Simulation summary

Q: What does WC give for Ta3WRu2 (P4/mmm)?
A: The DOS within ~0.2 eV of EF is 0.708 states/eV per atom.

Task: estimate the PBEsol result for a neutral Hf_Ga center in Hf3Ti7Ga3Sb3 (P-62m) (32-atom host supercell).
Answer: DOS within ~0.4 eV of EF 0.858 states/eV per atom